Calculated properties

According to r2SCAN+rVV10, a (1 0 0) slab of ClNiO₃Sr₂ in P4/nmm, no. 129 (3.8 Å slab) (remark: doubtful) has a workfunction of 5.3 eV.
At the r²SCAN level, a (1 0 0) slab of KLaNb₂O₆ in I4̄2m, no. 121 (8.5 Å slab) shows a D(E) averaged from about 0.2 eV below to about 0.2 eV above E_F of 0.340 states/eV per atom.
According to evGW0@r2SCAN, a (1 0 0) slab of BrCl₂RbSr in P4/mbm, no. 127 (3.8 Å slab) (remark: doubtful) has a theoretical min. direct gap of 8.065 eV.
According to HSEsol, the (11-20) surface of CaZnOS in P63mc (3.7 Å film) has an ionization energy of 6.3 eV.
According to rVV10, PdSe₄Sn in C2/m, no. 12 has a Voigt–Reuss–Hill shear modulus of 18.06 GPa, a Young's modulus (Voigt–Reuss–Hill average) of 47.86 GPa and a ν_VRH of 0.325.
At the r²SCAN level, the (10-10) surface of Au3Cu3Ga in P63/m (12.5 Å film) shows a workfunction of 4.8 eV.
At the HSE level, a neutral vacancy on the O sublattice (V_O) (next to 2 Rh and 1 Te) in MnO₈Rh₂Te in P2/m, no. 10 (24 atoms per supercell) shows a D(E) averaged from about 0.4 eV below to about 0.4 eV above E_F of 0.032 states/eV per atom, a spin polarization P close to the Fermi level of 9.04 %, a M_tot per cell of 6 Bohr magnetons and a largest atomic spin magnetic moment of 2.802 Bohr magnetons.
According to GGA-PBEsol, the (11-20) surface of Cr2HfVN4 in R3m (6.0 Å film) has a D(E) averaged from about 0.2 eV below to about 0.2 eV above E_F of 0.549 states/eV per atom, a spin polarization P close to the Fermi level of 5.99 % and a largest atomic spin magnetic moment of 1.691 Bohr magnetons.
According to HSE, a (0 1 0) slab of Cs₂F₄O₂Os in C2/m, no. 12 (12.6 Å slab) has a surface energy γ of 0.3 J/m2.
At the GGA-PBEsol level, a Se dopant on a S site (Se_S) (site 2 of 5) in In₂S₅Sn in P1, no. 1 (on 1 of 20 sublattice sites) shows a theoretical largest gap near E_F of 1.296 eV and a theoretical electronic gap between occupied and empty levels of 1.296 eV.
According to PET-OMat-S (machine-learned potential), the (010) surface of MnSbSe2Br in Pnma (7.9 Å film) (remark: not the ground state) has a surface energy γ of 0.2 J/m2.
At the r²SCAN level, AlRuZr in P31m, no. 157 shows a unit-cell parameter a of 7.289 angstrom and a unit cell dimension c of 3.322 angstrom.